First-principles data

Formula, Symmetry, Case, Functional, Formation energy [eV]
InF3, R-3c, "neutral F vacancy, F-rich", r2SCAN meta-GGA, 5.26
MnFe3 intermetallic, P6_3/mmc, "neutral Fe vacancy (VFe), at (0.5, 0, 0), Wyckoff 6g, in the Fe-rich regime", r2SCAN meta-GGA, 1.62
magnesium chromium tantalum nitride (Mg2CrTaN4), P2/m, "neutral Mg vacancy (VMg), in the magnesium-rich limit, 1e position at fractional coordinates 0.5, 0.5, 0", r2SCAN meta-GGA, 4.32
Ge2ON2, Cmc2_1, "neutral O vacancy (VO), O-rich", r2SCAN meta-GGA, 3.54